DFT results

Compound	Space group	Theory	Mean imaginary dielectric constant ε₂ due to interband transitions at wavelengths of 800 to 2500 nm
ScRu<sub>3</sub>Sn<sub>2</sub>	P-3m1, No. 164	r²SCAN	19
Zr<sub>4</sub>GeC<sub>3</sub>	P6<sub>3</sub>/mmc, No. 194	r²SCAN	23